Simulation summary

According to HSE06 on r2SCAN geometries, a Zn atom (bonded to 4 O; 2.96 Å from the defect) at interstitial H (charge +1; as a hydroxyl; nearest metals Zn at 2.3 Å, Zn at 2.5 Å, Zn at 2.5 Å, Zn at 2.6 Å and Zn at 2.7 Å) in non-crystalline Ga-Zn oxide of metal composition Ga:Zn = 1:5 (remark: such values missed their lab check; a learned potential made the glass) has a quadrupole coupling C_Q of ⁶⁷Zn of 12.6 MHz.

According to HSE06 on r2SCAN geometries, a Zn atom (bonded to 5 O; to 4 O without the defect; 3.59 Å from the defect) at interstitial H (charge -1; as H on metal; nearest metals Ga at 1.6 Å, Zn at 1.7 Å, Zn at 2.8 Å, Ga at 3.1 Å and Zn at 3.4 Å) in amorphous Ga-Zn oxide (Ga:Zn = 1:2) (remark: such values missed their lab check; a learned potential made the glass; usually not the lowest form at this charge; includes a lasting rearrangement of the glass; the sign means little, as η is near 1) has a quadrupole coupling C_Q of ⁶⁷Zn of -22.0 MHz.